the reaction NH3* → NH2* + H* on Ru(10-15) precovered with 8.9 O per nm², 1.35 nm² cell
functional: optB88-vdW//rev-vdW-DF2
remark: the same calculation in rev-vdW-DF2 missed its lab check on clean surfaces' barriers; the barrier may be too high, as the path starts above the reactants' lowest state; the layer rearranges into a higher form than its reference, and a lower one may exist; the search may have missed a lower arrangement of the layer
ΔE<sub>a</sub>,app (covered − clean), with gas-phase reference states: 0.52 eV

the reaction Rh(cod)(Cp)* → Rh(cod)* + (Cp)* on Rh(111) precovered with 3.8 NH per nm², 1.57 nm² cell, cod: 1,5-cyclooctadiene
functional: r2SCAN+rVV10//rev-vdW-DF2
remark: the same calculation in rev-vdW-DF2 missed its lab check on clean surfaces' barriers; the clean surface's value is doubtful; only an estimate, as no saddle converged; the slab's lower magnetic state isn't used; it binds differently on the clean surface
ΔE<sub>a</sub>,app (covered − clean), with gas-phase reference states: 0.95 eV

Mo(C<sub>6</sub>H<sub>6</sub>)<sub>2</sub>* dissociation to Mo(C<sub>6</sub>H<sub>6</sub>)* + C<sub>6</sub>H<sub>6</sub>* on C<sub>6</sub>H<sub>6</sub>-precovered Mo(110) (1.7 C<sub>6</sub>H<sub>6</sub> nm⁻²), in-plane cell area 1.75 nm²
functional: optB88-vdW//rev-vdW-DF2
remark: the same calculation in rev-vdW-DF2 missed its lab check on clean surfaces' barriers; the clean surface's value is doubtful; DFT didn't follow the whole path; it binds differently on the clean surface
ΔE<sub>a</sub>,app (covered − clean), with gas-phase reference states: -0.15 eV

the reaction Ir(C2H4)2(acac)* → Ir(C2H4)(acac)* + C2H4* on Ir(211) precovered with 4.4 Al per nm², 1.82 nm² cell, acac: acetylacetonate
functional: RPBE//rev-vdW-DF2
remark: DFT didn't follow the whole path; the clean surface's value is doubtful; it binds differently on the clean surface
ΔE<sub>a</sub>,app (covered − clean), with gas-phase reference states: 0.22 eV

Si<sub>3</sub>H<sub>8</sub>* decomposition to SiH<sub>3</sub>SiH<sub>2</sub>SiH<sub>2</sub>* + H* over Ni/Si-terminated NiSi(111) with 2.6 atoms/nm² of predeposited silicon, in-plane cell area 1.16 nm²
functional: RPBE//rev-vdW-DF2
remark: it binds differently on the clean surface
ΔE<sub>a</sub>,app (covered − clean), with gas-phase reference states: 0.71 eV

the reaction Al(CH3)3* → Al(CH3)2* + CH3* on Al-terminated θ-CuAl2(001) precovered with 1.6 dmap per nm², 1.83 nm² cell, dmap: 1-dimethylamino-2-propoxide
functional: rev-vdW-DF2
remark: this method missed its lab check on clean surfaces' barriers; the layer rearranges into a higher form than its reference, and a lower one may exist; the clean surface's cell may differ in width
ΔE<sub>a</sub>,app (covered − clean), with gas-phase reference states: 0.19 eV

dissociation of adsorbed AlH(CH<sub>3</sub>)<sub>2</sub> into adsorbed Al(CH<sub>3</sub>)<sub>2</sub> and H on CO-precovered Al/Ni-terminated NiAl(110) (8.5 CO/nm²), in-plane cell area 0.94 nm²
functional: rev-vdW-DF2
remark: this method missed its lab check on clean surfaces' barriers; it binds differently on the clean surface
ΔE<sub>a</sub>,app (covered − clean), with gas-phase reference states: 1.07 eV